DFT results

At the revTPSS level, Ni₅B₄ (P2₁/m) shows a calculated band-gap energy of 0.00 eV. According to r2SCAN+D4, SbAsSeS₂ (P2₁/c) has a formation energy from the elements of -0.22 eV per atom. According to PBEsol, Ca₂Ru₂Al₂B (I4/mmm) has a calculated band-gap energy of 0.00 eV. At the HSE06 level, LiGeIrO4 (P4122) shows a calculated band-gap energy of 3.98 eV. According to HSE06, ZnAl2P2S (P3m1) has a calculated band-gap energy of 2.64 eV. At the r2SCAN+rVV10 level, the (112) face of BaSnSb₂ (I4/mcm) shows an E_vac − EF of 3.78 eV. At the r²SCAN level, the (001) face of KNH₂ (P2₁/m) shows an ionization potential of 4.01 eV. At the r²SCAN level, Zn10InGa3O16 (P2/m) shows a calculated band-gap energy of 1.53 eV. According to HSE06, Mg₁₅Zn₄O₁₉ (C2/m) has a calculated direct band gap of 5.47 eV, a mass density of 4.33 g cm⁻³ and a decomposition energy ΔEd (compound minus competing phases) of 24 meV/atom. According to r²SCAN, CdZnTe2 (I-42d) has a mass density of 5.67 g cm⁻³, a decomposition energy ΔEd (compound minus competing phases) of 5 meV/atom and an E_coh per atom of 2.33 eV per atom. According to PBEsol, the (111) surface of TiVAl2 (I4/mmm) has a γ_surf of 2.18 J m⁻². According to HSE06, Ca₄SnSiO₄ (Pmn2₁) has a calculated band-gap energy of 1.87 eV. At the r2SCAN+rVV10 level, the (01-12) face of BeCO₃ (P3₁21) shows a γ_surf of 0.80 J m⁻². At the r²SCAN level, the (021) surface of Nb6CoGa3 (Amm2) shows a γ_surf of 2.28 J m⁻². According to r²SCAN, NaSr₆O₆F (R-3) has a donor level depth EC − ED (hydrogenic model) of 41.56 meV, a donor Bohr radius of 12.2 angstrom and a static relative permittivity εr screening a point charge of 14.1. At the r²SCAN level, the (10-10) face of Re₃Co (P6₃/mmc) shows an E_vac − EF of 4.83 eV.